First-principles data

[HSE] Si, C in an interstitial position next to N on a lattice site, spin magnetic moments of 1 and 0 μB in charge states 0 and -1, respectively (remark: such barriers missed their lab check, and real ones can be far lower): classical barrier for electron capture at charge state 0 (configuration-coordinate diagram) = 0.00 eV, electron capture barrier from Marcus theory (initial charge state 0) = 0.00 eV, Marcus hole-capture barrier, q = -1 = 1.01 eV
[DD-r2SCAN] monoclinic ZrO2 (space group P21/c, No. 14), Zr interstitial, spin magnetic moments of 1 and 0 μB in charge states +3 and +2, respectively (remark: such barriers missed their lab check, and real ones can be far lower): classical barrier for electron capture at charge state +3 (configuration-coordinate diagram) = 0.66 eV, electron capture barrier from Marcus theory (initial charge state +3) = 0.37 eV
[r²SCAN] AlN, vacant Al site next to S at the N position, spin-polarized, total moment 2 μB at charge state 0 and 1 μB at charge state -1, not the lowest-energy structure but a metastable one at charge state -1 (remark: such barriers missed their lab check, and real ones can be far lower): classical activation energy for hole capture at charge -1, from the CC diagram = 0.71 eV, Marcus hole-capture barrier, q = -1 = 0.41 eV
[HISS] HfZrO4 (space group Pc, No. 7), zirconium–oxygen divacancy, on the O sublattice with 1 Hf and 2 Zr neighbours, average bond length 2.11 Å, total magnetization 1 μB for q = -1 and 0 μB for q = -2 (remark: one charge is never the lowest (negative U); such barriers missed their lab check, and real ones can be far lower): classical barrier for electron capture at charge state -1 (configuration-coordinate diagram) = 1.47 eV, electron capture barrier from Marcus theory (initial charge state -1) = 1.43 eV
[DD-r2SCAN] baddeleyite-type HfO2, H in an interstitial position next to Ti at the Hf position, spin-polarized, total moment 0 μB at charge state -1 and 1 μB at charge state -2, not the lowest-energy structure but a metastable one at charge state -2 (remark: one charge is never the lowest (negative U); the pair isn't bound at some charges; such barriers missed their lab check, and real ones can be far lower): classical barrier for electron capture at charge state -1 (configuration-coordinate diagram) = 0.10 eV, electron capture barrier from Marcus theory (initial charge state -1) = 0.07 eV
[HISS] beta-Si3N4, Hf at the Si position next to C at the Si position, spin magnetic moments of 1 and 0 μB in charge states -1 and -2, respectively (remark: it has rearranged away from the named sites; the carrier changes its orbital on the way; one vibration describes it poorly; such barriers missed their lab check, and real ones can be far lower): classical barrier for electron capture at charge state -1 (configuration-coordinate diagram) = 0.06 eV, electron capture barrier from Marcus theory (initial charge state -1) = 0.03 eV, Marcus hole-capture barrier, q = -2 = 0.36 eV
[r²SCAN] rutile SnO2, Hg at the Sn position, spin magnetic moments of 1 and 0 μB in charge states -1 and -2, respectively (remark: such barriers missed their lab check, and real ones can be far lower): classical barrier for electron capture at charge state -1 (configuration-coordinate diagram) = 0.09 eV, electron capture barrier from Marcus theory (initial charge state -1) = 0.09 eV, Marcus hole-capture barrier, q = -2 = 0.29 eV
[HISS] CdTe, Ag at the Cd position, spin magnetic moments of 1 and 0 μB in charge states 0 and -1, respectively (remark: from an extrapolated curve; such barriers missed their lab check, and real ones can be far lower): classical activation energy for hole capture at charge -1, from the CC diagram = 0.03 eV, Marcus hole-capture barrier, q = -1 = 0.02 eV
[DD-r2SCAN] β-Ga2O3, H in an interstitial position next to Li at the Ga position, Ga site surrounded by 4 O atoms averaging 1.84 Å away, m_tot(q = +1) = 2 μB, m_tot(q = 0) = 1 μB (remark: from an extrapolated curve; such barriers missed their lab check, and real ones can be far lower): classical barrier for electron capture at charge state +1 (configuration-coordinate diagram) = 0.80 eV
[DD-r2SCAN] tetragonal SrTiO3 (space group I4/mcm, No. 140), Tc at the Ti position, spin magnetic moments of 2 and 3 μB in charge states +1 and 0, respectively (remark: the carrier changes its orbital on the way; depends on the cell's size; may include a distortion of the host itself; from an extrapolated curve; such barriers missed their lab check, and real ones can be far lower): classical activation energy for hole capture at charge 0, from the CC diagram = 0.16 eV
[DD-r2SCAN] InGaZnO4 (space group P2/m), Zn on Ga's site next to a vacancy of Ga, with its cations ordered, net spin 2 μB at charge 0 and 1 μB at charge -1 (remark: the carrier changes its orbital on the way; one vibration describes it poorly; such barriers missed their lab check, and real ones can be far lower): classical barrier for electron capture at charge state 0 (configuration-coordinate diagram) = 0.00 eV, electron capture barrier from Marcus theory (initial charge state 0) = 0.01 eV, Marcus hole-capture barrier, q = -1 = 0.03 eV
[r²SCAN] alpha-Al2O3 (space group R-3c, No. 167), Cu in an interstitial position, spin magnetic moments of 1 and 0 μB in charge states +2 and +1, respectively (remark: from an extrapolated curve; such barriers missed their lab check, and real ones can be far lower): classical activation energy for hole capture at charge +1, from the CC diagram = 0.12 eV
[HSE] α-quartz GeO2 (space group P3121, No. 152), vacant O site, spin-polarized, total moment 1 μB at charge state +1 and 0 μB at charge state 0, not the lowest-energy structure but a metastable one at charge state 0 (remark: one charge is never the lowest (negative U); such barriers missed their lab check, and real ones can be far lower): classical barrier for electron capture at charge state +1 (configuration-coordinate diagram) = 0.09 eV, electron capture barrier from Marcus theory (initial charge state +1) = 0.07 eV, Marcus hole-capture barrier, q = 0 = 1.01 eV
[DD-r2SCAN] cubic Y2O3, O interstitial, spin magnetic moments of 1 and 0 μB in charge states -1 and -2, respectively (remark: one charge is never the lowest (negative U); the host also self-traps holes; from an extrapolated curve; such barriers missed their lab check, and real ones can be far lower): classical activation energy for hole capture at charge -2, from the CC diagram = 0.23 eV
[r²SCAN] GaN, O at the N position next to Li at the Ga position, spin magnetic moments of 2 and 1 μB in charge states +1 and 0, respectively (remark: the carrier changes its orbital on the way; one charge would lose its carrier to a band; such barriers missed their lab check, and real ones can be far lower): classical activation energy for hole capture at charge 0, from the CC diagram = 0.12 eV
[HISS] cubic In2O3, vacant O site next to Hf at the In position, In site surrounded by 6 O atoms averaging 2.19 Å away, m_tot(q = +3) = 0 μB, m_tot(q = +2) = 1 μB (remark: the pair isn't bound at some charges; from an extrapolated curve; such barriers missed their lab check, and real ones can be far lower): classical barrier for electron capture at charge state +3 (configuration-coordinate diagram) = 0.03 eV, electron capture barrier from Marcus theory (initial charge state +3) = 0.04 eV
[r²SCAN] zinc-blende GaAs (space group F-43m), Au on Ga's site, net spin 3 μB at charge +1 and 2 μB at charge 0 (remark: the spin is unsure; one charge would lose its carrier to a band; such barriers missed their lab check, and real ones can be far lower): classical activation energy for hole capture at charge 0, from the CC diagram = 0.11 eV
[r²SCAN] 3C-SiC (space group F-43m, No. 216), Si-on-C antisite defect, spin magnetic moments of 1 and 0 μB in charge states +1 and 0, respectively (remark: such barriers missed their lab check, and real ones can be far lower): classical barrier for electron capture at charge state +1 (configuration-coordinate diagram) = 1.23 eV
[r²SCAN] zinc-blende BN, Cu at the B position, spin-polarized, total moment 2 μB at charge state 0 and 1 μB at charge state -1, not the lowest-energy structure but a metastable one at charge state 0 (remark: the carrier changes its orbital on the way; from an extrapolated curve; such barriers missed their lab check, and real ones can be far lower): classical activation energy for hole capture at charge -1, from the CC diagram = 1.00 eV
[HISS] bixbyite Sc2O3, vacant Sc site, Sc site surrounded by 6 O atoms averaging 2.12 Å away, m_tot(q = +2) = 1 μB, m_tot(q = +1) = 0 μB (remark: the same atoms are lower as another defect; the spin is unsure; may be a broken-symmetry spin state; such barriers missed their lab check, and real ones can be far lower): classical activation energy for hole capture at charge +1, from the CC diagram = 0.00 eV, Marcus hole-capture barrier, q = +1 = 0.00 eV